RPBE//rev-vdW-DF2 run on (100)-oriented CoSi2 surface [Fm-3m], outer planes as cut: Co/Si2/Co/Si2 at depths of 0.0/1.3/2.7/4.0 Å (remark: not checked against measurements) finished: surface energy (at mid-range chemical potentials) = 2.53 J m⁻²
HSE06 ΔSCF on r2SCAN+rVV10 geometries run on gaseous diisopropylamine (HNiPr2), C atom (bonded to 3 H and C; one of 4 alike), single molecule in vacuum finished: C 1s XPS binding energy on the vacuum scale with single-line experimental calibration = 290.34 eV, ΔBE(C 1s) vs. gas-phase CH4 (reference C bonded to 4 H) = -0.50 eV
RPBE-D3//r2SCAN+rVV10 run on NH2 adsorbed on Si(100)-(2×1), with one NH2 and one H on each dimer, and every NH2 on the same side of the row, coverage 0.85 per nm², reacted: its N on 2 Si, inserted into a surface bond, and in the surface 1 Si-Si bond opened (remark: not checked against measurements; electrons probably enter the slab's conduction band, so it's sensitive to the cell and method; other products may be lower) finished: reactive adsorption energy from the gas (negative if exothermic) = -2.15 eV
r²SCAN run on one N atom replacing one O atom in amorphous In-Ga oxide (In:Ga atomic ratio 1:5), O site originally coordinated by three Ga at 1.84, 1.84 and 1.92 Å, Fermi level at the CBM, relative to ½N2 and ½O2 (remark: a learned potential made the glass; not checked against measurements, and a related check on crystals missed; one site in one model; includes a lasting rearrangement of the glass) finished: formation energy at charge +1 = 5.03 eV
harmonic transition-state theory on RPBE//rev-vdW-DF2 run on SiF2I(a) → SiF2(a) + I(a) on the Si-terminated (110) face of Mo3Si finished: log₁₀ of the forward rate constant kf (s⁻¹) at 200 °C = 9.9, log₁₀ of the forward rate constant kf (s⁻¹) at 300 °C = 10.4, log₁₀ of the forward rate constant kf (s⁻¹) at 400 °C = 10.8, log10 of the reverse reaction rate per site in s⁻¹ at unit coverages and 300 °C = 11.5
rev-vdW-DF2 run on C2H4* on Al/Rh-terminated RhAl(110), slab area 1.01 × 10⁻¹⁴ cm² per cell (remark: a forced packing, past saturation) finished: Φ at 6.9 adsorbates per nm² = 3.41 eV, average net Bader charge on each adsorbate at 6.9 nm^-2 = -0.31 e, Φ at 7.9 adsorbates per nm² = 3.10 eV, average net Bader charge on each adsorbate at 7.9 nm^-2 = -0.34 e
LAK with a full core hole on r2SCAN geometries run on amorphous In2O3, O atom (neighbours In at 2.04 Å (which has 4 O), In at 2.08 Å (6 O), In at 2.15 Å (5 O); 2.31 Å from the defect) at an O vacancy (charge 0; the missing O was bonded to 4 In; nearest metals In at 1.8 Å, In at 2.0 Å, In at 2.6 Å, In at 3.0 Å and In at 3.7 Å), 1 eV broadening, energy scale calibrated to ZnO's measured peak (remark: not checked against measurements; a learned potential made the glass; it may ionize in a larger cell) finished: σ_peak (O K-edge absorption, 1st of 4 peaks) = 0.81 Mb, O K-edge XANES peak height (absolute cross section, 2nd of 4 peaks) = 0.75 Mb, oxygen K-edge X-ray absorption cross section at peak 3 of 4 = 0.72 Mb, σ_peak (O K-edge, peak 4 of 4) = 0.59 Mb
ωB97M-V/C-PCM//B3LYP-D4 run on H3PO4-assisted hydrolysis of the Si–O bond in the SiO2 cluster model Si(OSiH3)2(OH)-OSiH3 in aqueous solution, explicit solvation by 3 further H2O, 1 mol dm⁻³ etchant, associative mechanism as an alternative to the lowest route found (remark: this method missed its lab check) finished: overall free-energy barrier ΔG‡ (25 °C, largest climb from the reactants or any earlier minimum) = 100.7 kJ/mol